Task: estimate the r2SCAN+rVV10 result for Cu(100) with Zn on 1/4 of the lattice sites of the first layer (remark: the added element's arrangement is assumed).
Answer: d-band centre of top-layer Cu relative to the Fermi level -2.63 eV and d-band centre of top-layer Zn relative to the Fermi level -7.28 eV